Computed values

r²SCAN-D4//ωB97X-D3(BJ) predicts that dissociative electron ionization of gaseous GaH$_{3}$(NH$_{3}$) to GaH$_{3}$⁺ (as an ion–neutral complex), NH$_{3}$ and 2 electrons (remark: not checked against measurements) has a thermochemical reaction threshold ΔE(0 K) of 11.04 eV.